Formula; Space group; Case; Method; Remark; Result
Ru (ruthenium); Fm-3m, #225; in tension along [221], other stresses relaxed; r2SCAN; past the first instability in r2SCAN; strain perpendicular to both the pulling direction and [1-10] at 17.5% axial extension -6.6 %
antipolar o-Hf0.5Zr0.5O2 (Pbca) doped with 6.25 cat.% Al and with H on 3.12% of the anion sites; -; stress-free, one quasi-random Hf15Zr15Al2O62H2 cell; HSE06 on r2SCAN+rVV10 geometries; not checked against measurements; "ΔE_HOMO relative to the polar Pca2_1 phase, aligned at the anions -0.10 eV; anion-aligned conduction band edge, with the polar Pca21 phase's conduction band edge as zero -0.25 eV"
α-cristobalite SiO2(101) at a hydroxyl coverage of 4.9 nm⁻² (one OH per silanol Si); -; "reaction B-O-H* + ZnEt2 → B-O-ZnEt* + C2H6 (next cycle's ligand exchange; following O-H* + BCl3 → O-BCl2* + HCl and then O-BCl2* + H2O → O-BCl(OH)* + HCl and then O-BCl(OH)* + H2O → O-B(OH)2* + HCl; the grafted B is bonded to one O of the surface), 1.63 nm² cell"; r2SCAN+rVV10; charges from the smooth valence density; "Bader charge QB (reacting O, TS) -1.46 e; Bader charge QB (reacting H, TS) 0.42 e; Bader charge QB (reacting Zn, TS) 0.93 e; Bader charge QB (reacting C, TS) -0.40 e"
gas-phase dissociative ionization e⁻ + TaEtCl4 → TaCl4 + C2H5⁺ + 2 e⁻; -; -; CCSD(T)//ωB97X-D3(BJ); not checked against measurements; thermodynamic threshold (T = 0 K) 10.35 eV
non-crystalline In–Ga–Zn oxide with [In]:[Ga]:[Zn] = 2:3:1; -; "O atom (bonded to 1 In and 2 Ga; to 1 In, 2 Ga and 1 Zn without the defect; 2.38 Å from the defect) at interstitial H (charge +1; as a hydroxyl; nearest metals Zn at 2.5 Å, In at 2.7 Å, Zn at 2.7 Å, In at 2.8 Å and Ga at 3.1 Å)"; r2SCAN; "such values missed their lab check; a learned potential made the glass; includes a lasting rearrangement of the glass; the sign means little, as η is near 1"; "¹⁷O QCC (C_Q) -1.69 MHz; ηQ 0.92"
non-crystalline In–Ga–Zn oxide with [In]:[Ga]:[Zn] = 1:4:1; -; "In atom (bonded to 6 O; 3.28 Å from the defect) at an O vacancy holding one H (charge +1; as H on metal; the missing O was bonded to 1 In, 1 Ga and 2 Zn; nearest metals Zn at 1.9 Å, Zn at 1.9 Å, In at 2.2 Å, Ga at 2.5 Å and Ga at 3.6 Å)"; r2SCAN; "not checked against measurements; a learned potential made the glass; without the cell's charged background, about 0.2 eV higher per unit of positive charge; with the core hole its sign may differ"; "ΔEB(In 1s, initial state) with respect to the pristine-film In average 0.40 eV; ΔEB(In 1s, initial state) with respect to the same site in the defect-free cell 0.10 eV"
4H-SiC; P63mc; O on C's site next to interstitial H, on the quasi-cubic site of C, net spin 1 μB at charge 0 and 0 μB at charge -1, in a metastable form at charge 0; HISS; -; "ΔQ in the one-dimensional configuration coordinate diagram (0/-1) 5.63 amu^½ Å; largest atomic displacement between the 0 and -1 charge states 0.98 angstrom"
a-HfO2 with an areal OH density of 6.7 nm⁻²; -; recoil ejection of H from the surface, kick along the outward normal to the H atom, which has 1 H-O bond to the surface and is outermost, 1.19 nm² cell at 0 K; r2SCAN molecular dynamics; "not checked against measurements; a learned potential made the glass"; "estimated outward kinetic energy of the ejected H atom after a recoil of 6.176 eV 0.06 eV; estimated outward kinetic energy of the ejected H atom after a recoil of 7.467 eV 1.72 eV"
C; Fd-3m; Al on C's site next to Al on C's site, charge +1, spin 1/2, about Cs symmetry, nucleus: C with 4 C at 1.53 to 1.56 Å, 2.4 Å from the atom with the most spin; r2SCAN on HSE06 geometries; -; spin density integrated over the atom's Voronoi cell 0.031 electrons
amorphous GaZnO_x (Ga/Zn = 1/2); -; "O atom (bonded to 4 Zn; 3.05 Å from the defect) at an O vacancy (charge 0; the missing O was bonded to 4 Zn; nearest metals Zn at 1.4 Å, Zn at 1.4 Å, Zn at 1.7 Å, Zn at 3.1 Å and Zn at 3.4 Å)"; LAK on r2SCAN geometries; "such values missed their lab check; a learned potential made the glass"; ¹⁷O QCC (C_Q) 1.39 MHz
Rh(C2H4)2(ads) → Rh(C2H4)(ads) + C2H4(ads) on Rh(100); -; -; RPBE//rev-vdW-DF2; -; activation energy from the adsorbed reactant 0.17 eV
TiN(111) with a full NH adlayer extending the nitrogen sublattice; -; "Zr atom (in Cl3Zr; bonded to 3 Cl, and to 3 N of the surface) of the adsorbed product of the step N-H* + ZrCl4 → N-ZrCl3* + HCl, coverage 1.08 per nm²"; RPBE ΔSCF on r2SCAN+rVV10 geometries; "its lab check passed, but had no case like this; an idealized termination; its calibration, in a metal, may not carry over; the product may have lower forms; less sure for a transition metal in a compound"; binding energy of the Zr 3d5/2 photoemission line (zero at the Fermi level, calibrated using one measured line) 180.90 eV
fcc Ir symmetric tilt Σ5 (310)/[001] GB with Nb solute; -; substituting for Ir 0.6 Å from the boundary plane, one solute atom per 0.94 nm²; r2SCAN; this method missed its lab check; E_seg relative to a substitutional site in bulk Ir (negative if bound) 0.48 eV
Cu (copper); Fm-3m, #225; interstitial H paired with Co substituting for Cu, 108-site supercell, 3.99 Å apart, sharing 1 host neighbour, H beside 6 Cu; r2SCAN; -; "excess relaxation volume of the pair over the two separated defects combined 0.0 Å^3; maximum host-atom displacement 0.04 angstrom; net Bader charge of cobalt 0.20 e; minimum Co-Cu distance 2.51 angstrom; displacement of Co from the ideal lattice site 0.01 angstrom; net Bader charge of hydrogen -0.28 e"
Ni (nickel); Fm-3m, #225; self-supporting film (orientation (111), thickness 0.2 nm), 1 atomic layer; r2SCAN on rescaled PBEsol geometries; this method missed its lab check on elements' work functions; Φ 5.26 eV
β-Si3N4; P63/m; Hf on Si's site next to P on Si's site, charge 0, spin 1/2, about C1 symmetry, nucleus: Si with 4 N at 1.73 to 1.74 Å, 4.61 Å from the atom with the most spin; r2SCAN on HSE06 geometries; "this charge is never the stable one; the isotropic part lacks core polarization"; "Fermi-contact hyperfine coupling a for silicon-29 -68.6 MHz; ²⁹Si anisotropic HFCC A_aniso (A∥ = A_iso + 2A_aniso) -4.14 MHz"
amorphous GaZnO_x (Ga/Zn = 1/1); -; "Zn atom (bonded to 4 O; 2.59 Å from the defect) at interstitial H (charge -1; as a hydroxyl; nearest metals Ga at 2.5 Å, Ga at 2.6 Å, Zn at 2.6 Å, Zn at 2.9 Å and Zn at 3.4 Å)"; HSE06 on r2SCAN geometries; "such values missed their lab check; a learned potential made the glass; metals trap two of the electrons; includes a lasting rearrangement of the glass; the sign means little, as η is near 1"; ⁶⁷Zn quadrupolar coupling constant C_Q -26.8 MHz
the gas-phase ligand exchange YCl3 + SiH2Cl2 → YHCl2 + SiHCl3; -; -; transition-state theory with Eckart tunneling on ωB97M-V//ωB97X-D3(BJ); "not checked against measurements; in ωB97M-V at 300 °C it's limited by the products' separation, so only an upper bound"; "log10 k_HPL at 100 °C (k in cm³/molecule/s) -27.8; log10 k_HPL at 200 °C (k in cm³/molecule/s) -23.7; log10 k_HPL at 300 °C (k in cm³/molecule/s) -21.0; log10 k_HPL at 400 °C (k in cm³/molecule/s) -19.2"
SnF4(001); -; reaction Sn(OCH3)2* + F* + CH3OH(g) → Sn(OCH3)3* + HF(g) at a top Sn atom (originally bonded to 6 F), 1.65 nm² cell; ωB97M-V//r2SCAN+rVV10; not checked against measurements; reaction energy ΔE for taking up the ligand 0.15 eV
Si44O66 model of amorphous SiOₓ with x = 1.5; -; one triplet O2 molecule, at one cell's lowest site, centred 2.99 Å from the nearest atom of the undisturbed glass, closest contact O to O 2.99 Å; rev-vdW-DF2 on r2SCAN+rVV10 geometries; "not checked against measurements; the glass is a bond-switching model; the search can miss sites where the gas takes an electron or reacts"; E_sol (vs. free gas, < 0 if bound) -0.23 eV
B–N bond cleavage in B(NH2)2–NHB(NH2)2 (cluster model of BN) by aqueous HF; -; 3 further explicit waters, etchant at 1 mol/L, associative path; ωB97M-V/C-PCM//B3LYP-D4; "this method missed its lab check; in ωB97M-V/SMD it lies below a neighboring minimum, so is no barrier from that side"; "relative Gibbs energy of TS2 (hydrogen transfer, 25 °C, separated reactants as zero) 32.0 kJ/mol; free energy of the H-transfer transition state TS3 relative to the isolated reactants at 25 °C 30.3 kJ/mol"
gaseous BMe3(NH3); -; name: amminetrimethylboron; binary-encounter-Bethe (BEB) theory on G0W0 levels//ωB97X-D3(BJ); not checked against measurements; "total electron impact ionisation cross-section at 70 eV 16.0 Å²; total electron impact ionisation cross-section at 100 eV 15.4 Å²; total electron impact ionisation cross-section at 200 eV 12.0 Å²; total electron impact ionisation cross-section at 500 eV 6.90 Å²; total electron impact ionisation cross-section at 1000 eV 4.16 Å²"
Mo; Im-3m; Ru-S pair (Ru on Mo's site and S on Mo's site), 108-site supercell, 2.44 Å apart, on lattice sites 2.73 Å apart, sharing 3 host neighbours; r2SCAN; -; "excess relaxation volume of the pair over the two separated defects combined -0.3 Å^3; maximum host-atom displacement 0.07 angstrom; net Bader charge of ruthenium -0.66 e; minimum Ru-Mo distance 2.76 angstrom; displacement of Ru from the ideal lattice site 0.09 angstrom; net Bader charge of sulfur -0.97 e"
amorphous In-Ga-Zn oxide (In:Ga:Zn = 1:2:1); -; Zn atom (bonded to 4 O at 1.95 to 2.06 Å), defect-free, quenched sample 8; LAK on r2SCAN geometries; "such values missed their lab check; a learned potential made the glass; the sign means little, as η is near 1"; ⁶⁷Zn quadrupolar coupling constant C_Q -22.0 MHz
free-standing Hf0.5Zr0.5O2 slab (parent phase: non-polar orthorhombic Pbcn, orientation: (111), cation layers: 5); -; indexed on a 4.9 × 5.7 × 5.2 Å cell, Hf and Zr in alternate planes, at -1.5% biaxial strain, bare; r2SCAN+rVV10; not checked against measurements; "bulk stress σxx at the same strain (x along the 7.08 Å in-plane cell edge, tension positive) -4.90 GPa; in-plane normal stress of the equally strained bulk transverse to the 7.08 Å lattice vector (positive in tension) -3.07 GPa; magnitude of σxy in the identically strained bulk (x along the 7.08 Å cell edge, y in-plane) 1.21 GPa"
non-crystalline In–Ga–Zn oxide with [In]:[Ga]:[Zn] = 1:1:2; -; "O atom (bonded to 1 In and 3 Zn; 2.66 Å from the defect) at interstitial H (charge +1; as a hydroxyl; nearest metals Ga at 2.5 Å, In at 2.7 Å, Zn at 2.7 Å, Zn at 2.7 Å and Zn at 2.9 Å)"; r2SCAN; "such values missed their lab check; a learned potential made the glass"; "¹⁷O QCC (C_Q) -2.74 MHz; ηQ 0.46"
non-crystalline In–Ga–Zn oxide with [In]:[Ga]:[Zn] = 1:3:2; -; O atom (bonded to 1 In and 2 Ga at 1.85 to 2.32 Å), defect-free, quenched sample 6; r2SCAN with semicore states; "such values missed their lab check; a learned potential made the glass"; ¹⁷O QCC (C_Q) 5.77 MHz
zircon-type hafnium silicate; -; Fe_Hf, charge -2, spin 2, about D2d symmetry, nucleus: Fe with 8 O at 2.16 to 2.39 Å, part of the defect and with the most spin; r2SCAN on HSE06 geometries; -; spin density integrated over the atom's Voronoi cell 3.729 electrons
alpha-gallium nitride; -; N_i–N_i, charge +1, C1 symmetry, local vibrational mode: the 7th highest of 7, in a phonon gap; r2SCAN; -; "fraction of the mode's kinetic energy on the other of the two defect N atoms 0.18; KE(N)/KE(mode) for one of the defect's two N atoms 0.13; mode kinetic energy fraction on the larger contributor of 2 nearby Ga atoms 0.10; kinetic energy distribution (KED) fraction of the mode for N at 1.40 Å from the defect N (higher-share atom of 2) 0.10; E_kin(atom)/E_kin(mode) for N at 1.40 Å from the defect N (smaller ratio of 2 such atoms) 0.07; fractional contribution of a nearby gallium atom to the kinetic energy of the mode (lesser of 2 such contributions) 0.07"
interstitial H near the interface of orthorhombic Hf0.5Zr0.5O2(100) on amorphous Al2O3; -; 6.5 Å into the orthorhombic Hf0.5Zr0.5O2 from interface 1, bonded to 1 O at charge +1, bonded to 1 Hf + 1 Zr at charge -1, Fermi level at the VBM of orthorhombic Hf0.5Zr0.5O2, against H2 molecules; r2SCAN; "one site in one model; the H stays a proton, with its electrons on the stack's own atoms; not checked against measurements"; formation energy of the defect with charge q = 0 2.51 eV
α-germanium; -; Tc_Ge, net spin 1 μB at charge 0 and 0 μB at charge -1; HSE06; such values missed their lab check; "E_rel (q = 0, from the q = -1 geometry) 0.06 eV; Huang–Rhys factor for lattice relaxation after the charge-state change -1 → 0, evaluated in charge state 0 2.7; effective phonon energy ħΩ in charge state 0, along the 0/-1 configuration coordinate 21 meV; E_rel (q = -1, from the q = 0 geometry) 0.06 eV; Huang–Rhys factor for lattice relaxation after the charge-state change 0 → -1, evaluated in charge state -1 2.7; effective phonon energy ħΩ in charge state -1, along the 0/-1 configuration coordinate 22 meV"
W (tungsten); Pm-3n, #223; He_i, another low site, He next to 4 W, 1.79 Å from the nearest ideal W site; r2SCAN+rVV10 on rescaled r2SCAN geometries; not checked against measurements; ZPE-uncorrected site energy measured from the r2SCAN-preferred helium site (4-fold coordinated by tungsten) 0.08 eV